Computed values

Compound	Space group	System	Theory	Remark	Surface energy [J/m²]
trigonal CoN2Ti (0001)	P3m1, no. 156	-	DFT (r2SCAN)	-	1.58
tetragonal O6TiZr2 (102)	I4_1/amd, no. 141	-	DFT (r2SCAN)	-	0.93
orthorhombic F4Zr (041)	Cmcm, no. 63	-	r2SCAN+rVV10	perhaps lowered by a distortion	0.26
tetragonal GeMn2PrSi (103)	I4mm, no. 107	-	DFT (r2SCAN)	-	1.14
AlPO4	P-43m	(221) surface	DFT (r2SCAN)	-	1.14
tetragonal AgCuGeTe4Zn (121)	I-4, no. 82	-	r2SCAN+rVV10	-	0.48
trigonal AsHgO3 (10-12)	P-31m, no. 162	-	r2SCAN+rVV10	-	0.64
tetragonal Ag2N2SeTeTh2 (001)	P4/nmm, no. 129	-	DFT (r2SCAN)	-	0.62
tetragonal Mo2SiTi (102)	P4_2/mmc, no. 131	-	DFT (r2SCAN)	-	2.63
trigonal GeS4V2 (0001)	P-3m1, no. 164	-	DFT (r2SCAN)	-	0.60
hexagonal AlHfMn3Nb (0001)	P6_3mc, no. 186	-	DFT (r2SCAN)	-	2.08
MoN9	I4/m	(120) surface	DFT (r2SCAN)	-	0.03
B2 RuSi (210)	-	-	DFT (r2SCAN)	-	2.00
Nb11B2N5	Pmn21	(031) surface	DFT (PBEsol)	-	2.74
hexagonal AlGaLa (11-22)	P-6m2, no. 187	-	DFT (r2SCAN)	-	1.15
trigonal FH6MnO11Zn5 (10-10)	P3m1, no. 156	no spin	DFT (r2SCAN)	-	0.42
monoclinic C4Hf2Ti3 (001)	C2/m, no. 12	-	DFT (r2SCAN)	-	2.34
hexagonal NiPd8Sr3 (0001)	P-6m2, no. 187	-	DFT (PBEsol)	-	1.12
orthorhombic FeMnTe2 (110)	Pmma, no. 51	-	r2SCAN+rVV10	-	0.50
Ba3Mn2Cu4As2Te4	I4/mmm	(107) surface	r2SCAN+rVV10	-	0.58
Li2MnGaN4	I-4	(110) surface, no spin	DFT (r2SCAN)	-	1.19
trigonal Ge3SeTe2 (10-11)	P-3m1, no. 164	-	r2SCAN+rVV10	perhaps lowered by a distortion	0.37
WFe2CoP2	Pmn21	(112) surface	DFT (r2SCAN)	-	1.83
BeCO3	R-3c	(01-12) surface	DFT (r2SCAN)	perhaps lowered by a distortion	0.34
orthorhombic HfMnSi (112)	Pnma, no. 62	-	DFT (r2SCAN)	-	2.08
tetragonal AsB2P (110)	I-42d, no. 122	-	DFT (r2SCAN)	-	1.83
rhombohedral GaMn3RuV3 (10-11)	R-3m, no. 166	-	DFT (r2SCAN)	-	2.02
monoclinic RbTe2Ti (10-1)	C2/m, no. 12	-	DFT (r2SCAN)	-	0.13
orthorhombic AsClTe (100)	Pnma, no. 62	-	r2SCAN+rVV10	-	0.28
ScFeC	P42/mmc	(201) surface	DFT (r2SCAN)	-	1.89
Ti2NiB3	Pmmm	(112) surface, no spin	DFT (r2SCAN)	-	2.96
C15 LaNi2 (210)	Fd-3m, no. 227	no spin	DFT (r2SCAN)	-	1.13